Calculations on Al5In2GaSb4As4 (P1) with HSE yield an energy of mixing from Al5Ga3Sb4As4 and Al5In3Sb4As4 in the Cm structure of 3.352 meV/atom.